Calculated properties

According to HSE, H interstitial in amorphous In$_2$O$_3$ (180-atom sample no. 7, Fermi level at the conduction band minimum, against ½H2) (remark: a learned potential made the glass; the activation energy is too high, to judge by measurements) has a ΔE$_f$(min) + ΔE$_m$(long-range) for charge state +1 of -0.30 eV. According to DD-PBE0, H at an interstitial site in amorphous In-W-Zn oxide (In:W:Zn = 3:1:2 at. ratio) (155-atom sample no. 1, Fermi level at the conduction band minimum, against ½H2) (remark: a learned potential made the glass; the activation energy is too high, to judge by measurements on In-Ga-Zn oxides) has a ΔE$_f$(min) + ΔE$_m$(long-range) for charge state +1 of 0.93 eV. At the DD-PBE0 level, interstitial H in non-crystalline In-Zn oxide of metal ratio In:Zn = 2:1 (168-atom sample no. 8, Fermi level at the conduction band minimum, against ½H2) (remark: a learned potential made the glass; the activation energy is too high, to judge by measurements; corrected for the glass's own relaxation) shows a ΔE$_f$(min) + ΔE$_m$(long-range) for charge state +1 of 0.07 eV. At the HSE06 (relaxed in HSE06) level, H at an interstitial site in amorphous In-Si-Zn oxide (In:Si:Zn = 3:1:2 at. ratio) (145-atom sample no. 6, Fermi level at the conduction band minimum, against ½H2) (remark: a learned potential made the glass; the activation energy is too high, to judge by measurements on In-Ga-Zn oxides) shows a ΔE$_f$(min) + ΔE$_m$(long-range) for charge state +1 of 0.34 eV.